Computed values

PdCoRu2Si8 (P4mm) was studied in r²SCAN, where its theoretical band-gap energy equals 0.00 eV.